Computed values

DFT-r2SCAN run on hexagonal LuCuO2 (lutetium copper oxide) (#194) finished: heat of formation = -2.58 eV/atom
DFT-r2SCAN run on orthorhombic Ca-Cu-Ga compound CaCuGa (#62) finished: heat of formation = -0.38 eV/atom
DFT-r2SCAN run on orthorhombic Sr-Pd-In compound SrPdIn4 (#63) finished: heat of formation = -0.55 eV/atom
DFT-r2SCAN run on hexagonal Li2Sb (lithium antimonide) (#189) finished: heat of formation = -0.67 eV/atom